- Gd2Si2O7 in C2/m, no. 12: DFT-r2SCAN elastic shear modulus 54.9 GPa, Young's modulus 146 GPa, Poisson coefficient 0.33, D_calc 5.41 g cm⁻³, bulk modulus (K) 137 GPa, universal elastic anisotropy index 2.1; vs experimental value: Gd2Si2O7 (type E (orthorhombic), Pna21): density 5.51 g/cm³ (powder, X-ray density)
- Ba2Au7Zn in P-4m2: DFT-r2SCAN absorption cross section per unit volume of a small sphere in water from 400 to 700 nm 26 μm²/μm³, absorption cross section per unit volume of a small sphere in water from 700 to 1350 nm 6.3 μm²/μm³
- La4Sr2As3N2 in I4/mmm, no. 139: r2SCAN+rVV10 V_zz at the Sr nucleus -11.4 ×10²¹ V/m², η of the EFG at Sr 0.00, unsigned quadrupole coupling constant (QCC) of Sr 84.1 MHz, position of the highest-frequency peak in the strontium NQR spectrum 14.0 MHz, V_zz at the La nucleus -27.2 ×10²¹ V/m², η of the EFG at La 0.30
- Mn4Sr3BaO12 in P-6m2, no. 187: r2SCAN+U m_e* in the ab plane 3.6 mₑ, electron effective mass along c 1.9 mₑ
- Cu2NiSn in Pmmn: DFT-r2SCAN N(E_F) 0.39 per eV per atom
- C18H10Br2N2O2S in C2/c, no. 15: r2SCAN+rVV10 electron effective mass at 8° from the c axis 3.5 mₑ, effective electron mass at 8° to the a* axis 6.6 mₑ, effective electron mass in the b direction 27 mₑ
- LaAs3 in C2/m, no. 12: DFT-r2SCAN 5d orbital population per La atom (occupied states) 2.0, 4f orbital population per La atom (occupied states) 0.2, band center ε_4f − E_F of occupied La states -1.89 eV, 4s orbital population per As atom (occupied states) 1.6, band center ε_4s − E_F of occupied As states -11.12 eV, 4p orbital population per As atom (occupied states) 3.3
- IrSc2Li in Fm-3m, no. 225: DFT-r2SCAN mean atomic volume 17.3 A^3/atom